Crystal, System, Theory, Remark, ¹⁷O NMR quadrupolar coupling parameter C_Q [MHz]
a-InGaZnO₄, "O atom (bonded to 1 In, 1 Ga and 1 Zn; 3.86 Å from the defect) at interstitial H (charge -1; as H on metal; nearest metals In at 1.9 Å, In at 2.2 Å, Ga at 2.6 Å, Ga at 2.6 Å and Zn at 2.8 Å)", LAK on r2SCAN geometries, such values missed their lab check; a learned potential made the glass; usually not the lowest form at this charge, 4.01